With HSE06 (partly with r2SCAN force constants) + T-matrix and Boltzmann transport, we obtain for Be on In's site in bixbyite In2O3 (space group Ia-3) (C2-symmetric In site, charge -1, Be relaxed off the site, no free-carrier scattering, 1e20 defects/cm³) (remark: the same calculation in r2SCAN missed its lab check on dopants that give free carriers; the defect's scattering is probably a little low) a relative reduction in κ_ph (300 K) of 14 % and an additional thermal resistivity at 300 K of 13 m K/kW.